Simulation summary

DFT-PBEsol run on Ag₄Al₃ [C2/m], (001) face, 13.0 Å thin film finished: work function = 4.09 eV
vdW-DF2 run on ordered CdS₀.₂Se₀.₈ [I4̄], (100) face, 14.3 Å thin film finished: calculated band gap = 0.49 eV
DFT-HSE06 run on Ca2MnBr6 [C2/m], sheet, 1 layer finished: magnetic moment = 0.56 μB per atom
r2SCAN+rVV10 run on Ba₃NiO₅ [I4/mcm], N_O (next to 6 Ba), 1/20 substitution (remark: doubtful: it includes the strain energy of another functional's geometry) finished: substitution energy = 4.58 eV
OFR2 run on Mg₅Sc₃ [I4/mmm], neutral Mg_Sc (8-fold site), 32-atom supercell, Mg-rich conditions (remark: doubtful: it includes the strain energy of another functional's geometry) finished: formation energy = 0.28 eV
DFT-HSE06 run on Cs₂SnCl₄Br₂ [I4/mmm], I_Cl, 1/16 substitution finished: substitution energy = 0.89 eV
DFT-HSE06 run on CoTeS₂ [R3̄m], neutral Co_S, pure-element reservoirs, 28-atom supercell (remark: doubtful: it includes the strain energy of another functional's geometry) finished: formation energy = 3.01 eV
optB88-vdW run on CaLa₂Ir [R3̄m], (112̄0) face, 8.3 Å thin film finished: calculated band gap = 0.00 eV